First-principles data

| Crystal | Space group | Case | Functional | Remark | Result |
|---|---|---|---|---|---|
| tetragonal Nb2Pt(1 0 1) surface | No. 140 | 10.0 Å film | r2SCAN+D3(BJ)-ATM+SOC | doubtful: it includes the strain energy of another functional's geometry | surface energy 2.76 J/m2 |
| orthorhombic YSc2N3(1 0 0) surface | No. 63 | 11.4 Å film | HSE06 | - | electron affinity 2.02 eV |